First-principles data

| formula | system | method | remark | ρ_0 [uOhm cm] |
|---|---|---|---|---|
| amorphous ZrN | melt-quenched, atoms at rest | r²SCAN + Kubo-Greenwood on PBEsol geometries | this method missed its lab check on glasses; the true value may be far higher, owing to localization; a learned potential made the glass | 341 |